crystal; symmetry; case; theory; result
ordered Mn₂CoSn₀.₅Si₀.₅; No. 115; superlattice period 1 + 1; MACE-MPA-0 (machine-learned potential); "shear modulus (VRH average) 69.23 GPa; VRH Young's modulus 175.9 GPa; Hill-averaged Poisson ratio 0.270; aggregate compressional wave velocity VP 5.185 km/s; transverse elastic wave velocity in the polycrystal 2.909 km/s; θD from the mean sound velocity 417.6 K"
Hf₂Ti₂In; No. 47; superlattice period 1 + 1; PET-OMat-S (machine-learned potential); "shear modulus (VRH average) 38.09 GPa; VRH Young's modulus 101.2 GPa; Hill-averaged Poisson ratio 0.328; aggregate compressional wave velocity VP 4.000 km/s; transverse elastic wave velocity in the polycrystal 2.024 km/s; θD from the mean sound velocity 247.7 K"
Mn₂Mo₂Fe; No. 85; superlattice period 2 + 2; SevenNet-l3i5 (machine-learned potential); "shear modulus (VRH average) 79.08 GPa; VRH Young's modulus 213.0 GPa; Hill-averaged Poisson ratio 0.347; aggregate compressional wave velocity VP 5.997 km/s; transverse elastic wave velocity in the polycrystal 2.904 km/s; θD from the mean sound velocity 416.8 K"
LaScAl₄; No. 51; superlattice period 2 + 2; SevenNet-0 (machine-learned potential); "shear modulus (VRH average) 24.52 GPa; VRH Young's modulus 66.47 GPa; Hill-averaged Poisson ratio 0.356; aggregate compressional wave velocity VP 5.263 km/s; transverse elastic wave velocity in the polycrystal 2.491 km/s; θD from the mean sound velocity 305.2 K"
ordered Ba₀.₅Sr₀.₅O₂; No. 12; superlattice period 1 + 1; MACE-MPA-0 (machine-learned potential); "shear modulus (VRH average) 38.92 GPa; VRH Young's modulus 100.6 GPa; largest normal-mode wavenumber at the simulation cell's Brillouin-zone center 899.8 1/cm; Hill-averaged Poisson ratio 0.292; aggregate compressional wave velocity VP 5.164 km/s; transverse elastic wave velocity in the polycrystal 2.799 km/s"
HfScRu; No. 51; superlattice period 2 + 2; PET-OMAD-S (machine-learned potential); "shear modulus (VRH average) 54.68 GPa; VRH Young's modulus 140.1 GPa; Hill-averaged Poisson ratio 0.281; aggregate compressional wave velocity VP 4.285 km/s; transverse elastic wave velocity in the polycrystal 2.365 km/s; θD from the mean sound velocity 297.3 K"
CaPb₂Se₃; No. 71; -; SevenNet-0 (machine-learned potential); "shear modulus (VRH average) 21.85 GPa; VRH Young's modulus 56.33 GPa; largest normal-mode wavenumber at the simulation cell's Brillouin-zone center 158.8 1/cm; Hill-averaged Poisson ratio 0.289; aggregate compressional wave velocity VP 3.339 km/s; transverse elastic wave velocity in the polycrystal 1.819 km/s"
BaCuGe2; Cmcm; -; PET-MAD-S 1.6 (machine-learned potential); "shear modulus (VRH average) 38.99 GPa; VRH Young's modulus 96.09 GPa; Hill-averaged Poisson ratio 0.232; aggregate compressional wave velocity VP 4.183 km/s; transverse elastic wave velocity in the polycrystal 2.470 km/s; θD from the mean sound velocity 288.7 K"
MnFeCo; No. 67; superlattice period 2 + 2; PET-OMat-S (machine-learned potential); "shear modulus (VRH average) 78.34 GPa; VRH Young's modulus 196.3 GPa; Hill-averaged Poisson ratio 0.253; aggregate compressional wave velocity VP 5.365 km/s; transverse elastic wave velocity in the polycrystal 3.084 km/s; θD from the mean sound velocity 453.0 K"
Y₄PdAuPb₂; No. 2; superlattice period 2 + 2; PET-OMAD-S (machine-learned potential); "shear modulus (VRH average) 28.84 GPa; VRH Young's modulus 75.93 GPa; Hill-averaged Poisson ratio 0.316; aggregate compressional wave velocity VP 3.486 km/s; transverse elastic wave velocity in the polycrystal 1.808 km/s; θD from the mean sound velocity 205.3 K"
YNi2SiGe; Pma2; 2 + 2 superlattice; MACE-MPA-0 (machine-learned potential); "shear modulus (VRH average) 53.45 GPa; VRH Young's modulus 139.5 GPa; Hill-averaged Poisson ratio 0.304; aggregate compressional wave velocity VP 5.392 km/s; transverse elastic wave velocity in the polycrystal 2.859 km/s; θD from the mean sound velocity 380.8 K"
TaNbZn4Tl2; P4/mmm; 1 + 1 superlattice; SevenNet-l3i5 (machine-learned potential); "shear modulus (VRH average) 19.71 GPa; VRH Young's modulus 55.24 GPa; elastic stiffness c11 117.4 GPa; elastic stiffness c12 65.07 GPa; elastic stiffness c13 91.87 GPa; elastic stiffness c33 126.0 GPa"
ordered CaCoSn₀.₅Si₀.₅; No. 99; superlattice period 1 + 1; MACE-MPA-0 (machine-learned potential); "shear modulus (VRH average) 32.82 GPa; VRH Young's modulus 83.90 GPa; largest normal-mode wavenumber at the simulation cell's Brillouin-zone center 295.6 1/cm; Hill-averaged Poisson ratio 0.278; aggregate compressional wave velocity VP 4.746 km/s; transverse elastic wave velocity in the polycrystal 2.630 km/s"
AgPtCu₂; No. 10; superlattice period 1 + 1; EAM (force field); "shear modulus (VRH average) 42.49 GPa; VRH Young's modulus 114.7 GPa; Hill-averaged Poisson ratio 0.350; aggregate compressional wave velocity VP 3.751 km/s; transverse elastic wave velocity in the polycrystal 1.802 km/s; θD from the mean sound velocity 252.4 K"
Cd2TaN3; Cmc21; -; PET-OMAD-S (machine-learned potential); "shear modulus (VRH average) 38.16 GPa; VRH Young's modulus 104.2 GPa; largest normal-mode wavenumber at the simulation cell's Brillouin-zone center 849.6 1/cm; Hill-averaged Poisson ratio 0.365; aggregate compressional wave velocity VP 4.682 km/s; transverse elastic wave velocity in the polycrystal 2.159 km/s"
Ga₂B₂P₃Sb; No. 156; -; MACE-MPA-0 (machine-learned potential); "shear modulus (VRH average) 10.50 GPa; VRH Young's modulus 28.51 GPa; elastic stiffness c11 106.9 GPa; elastic stiffness c12 44.49 GPa; elastic stiffness c13 5.52 GPa; elastic stiffness c33 35.18 GPa"
ordered In₀.₂₅Al₀.₅Ga₀.₂₅As₀.₅Sb₀.₅; No. 1; -; PET-OMat-S (machine-learned potential); "shear modulus (VRH average) 29.66 GPa; VRH Young's modulus 74.60 GPa; largest normal-mode wavenumber at the simulation cell's Brillouin-zone center 332.4 1/cm; Hill-averaged Poisson ratio 0.258; theoretical Vickers hardness (Hv, empirical model) 4.479 GPa; aggregate compressional wave velocity VP 4.411 km/s"
Sc₂SeSF₂; No. 11; superlattice period 2 + 2; PET-MAD-S 1.6 (machine-learned potential); "shear modulus (VRH average) 51.69 GPa; VRH Young's modulus 133.9 GPa; Hill-averaged Poisson ratio 0.295; aggregate compressional wave velocity VP 6.250 km/s; transverse elastic wave velocity in the polycrystal 3.368 km/s; θD from the mean sound velocity 458.9 K"
CrFeIr2; Pmm2; -; MACE-MPA-0 (machine-learned potential); "shear modulus (VRH average) 137.8 GPa; VRH Young's modulus 348.4 GPa; Hill-averaged Poisson ratio 0.264; aggregate compressional wave velocity VP 5.248 km/s; transverse elastic wave velocity in the polycrystal 2.971 km/s; θD from the mean sound velocity 417.4 K"
Ce2IrPtSi2; Imm2; 1 + 1 superlattice; PET-OMat-S (machine-learned potential); "shear modulus (VRH average) 24.39 GPa; VRH Young's modulus 68.51 GPa; largest normal-mode wavenumber at the simulation cell's Brillouin-zone center 365.7 1/cm; Hill-averaged Poisson ratio 0.405; aggregate compressional wave velocity VP 3.973 km/s; transverse elastic wave velocity in the polycrystal 1.590 km/s"
TiMn₂B; No. 63; -; MACE-MPA-0 (machine-learned potential); "shear modulus (VRH average) 106.1 GPa; VRH Young's modulus 269.6 GPa; largest normal-mode wavenumber at the simulation cell's Brillouin-zone center 484.9 1/cm; Hill-averaged Poisson ratio 0.271; aggregate compressional wave velocity VP 7.174 km/s; transverse elastic wave velocity in the polycrystal 4.022 km/s"
NaScS₂; No. 156; -; MACE-MPA-0 (machine-learned potential); "shear modulus (VRH average) 27.45 GPa; VRH Young's modulus 69.05 GPa; elastic stiffness c11 105.1 GPa; elastic stiffness c12 28.78 GPa; elastic stiffness c13 20.05 GPa; elastic stiffness c33 83.94 GPa"
Co₂ZrGe₂; No. 139; -; MACE-MPA-0 (machine-learned potential); "shear modulus (VRH average) 73.52 GPa; VRH Young's modulus 193.8 GPa; elastic stiffness c11 234.1 GPa; elastic stiffness c12 119.2 GPa; elastic stiffness c13 156.3 GPa; elastic stiffness c33 295.0 GPa"
NpAl₂; No. 191; -; MACE-MPA-0 (machine-learned potential); "shear modulus (VRH average) 44.47 GPa; VRH Young's modulus 104.2 GPa; elastic stiffness c11 103.5 GPa; elastic stiffness c12 38.27 GPa; elastic stiffness c13 27.07 GPa; elastic stiffness c33 86.84 GPa"
CuAgAl₂O₄; No. 166; superlattice period 1 + 1; DFT-PBEsol; "shear modulus (VRH average) 73.10 GPa; VRH Young's modulus 192.7 GPa; elastic stiffness c11 302.7 GPa; elastic stiffness c12 82.39 GPa; elastic stiffness c13 82.88 GPa; elastic stiffness c33 535.3 GPa"
ordered Zn₀.₅Cd₀.₅As₂; No. 17; superlattice period 2 + 2; PET-MAD-S 1.6+D3(BJ) (machine-learned potential); "shear modulus (VRH average) 25.66 GPa; VRH Young's modulus 65.34 GPa; Hill-averaged Poisson ratio 0.273; aggregate compressional wave velocity VP 3.771 km/s; transverse elastic wave velocity in the polycrystal 2.106 km/s; θD from the mean sound velocity 246.0 K"
CoNiPdInSb; No. 25; superlattice period 1 + 1; PET-OMat-S (machine-learned potential); "shear modulus (VRH average) 45.49 GPa; VRH Young's modulus 121.6 GPa; Hill-averaged Poisson ratio 0.336; aggregate compressional wave velocity VP 4.500 km/s; transverse elastic wave velocity in the polycrystal 2.236 km/s; θD from the mean sound velocity 291.6 K"
CrNi₃; No. 123; -; PET-OMat-S (machine-learned potential); "shear modulus (VRH average) 90.01 GPa; VRH Young's modulus 236.0 GPa; elastic stiffness c11 378.6 GPa; elastic stiffness c12 87.71 GPa; elastic stiffness c13 162.0 GPa; elastic stiffness c33 293.6 GPa"
FePdNi₂; No. 123; -; EAM (force field); "shear modulus (VRH average) 52.29 GPa; VRH Young's modulus 140.2 GPa; elastic stiffness c11 182.2 GPa; elastic stiffness c12 132.3 GPa; elastic stiffness c13 127.1 GPa; elastic stiffness c33 178.8 GPa"
Gd2VAsO8; Pmma; 2 + 2 superlattice; DFT-PBEsol; "shear modulus (VRH average) 48.99 GPa; VRH Young's modulus 130.8 GPa; highest spin magnetic moment among all atomic sites 6.880 μ_B; Hill-averaged Poisson ratio 0.334; aggregate compressional wave velocity VP 5.815 km/s; transverse elastic wave velocity in the polycrystal 2.900 km/s"
Mn3Ni; P-6m2; -; MEAM (force field); "shear modulus (VRH average) 46.72 GPa; VRH Young's modulus 126.7 GPa; elastic stiffness c11 221.0 GPa; elastic stiffness c12 122.7 GPa; elastic stiffness c13 100.0 GPa; elastic stiffness c33 231.6 GPa"
BeCu₂SiSe₄; No. 38; -; PET-MAD-S 1.6 (machine-learned potential); "shear modulus (VRH average) 32.72 GPa; VRH Young's modulus 84.76 GPa; Hill-averaged Poisson ratio 0.295; aggregate compressional wave velocity VP 4.727 km/s; transverse elastic wave velocity in the polycrystal 2.548 km/s; θD from the mean sound velocity 313.1 K"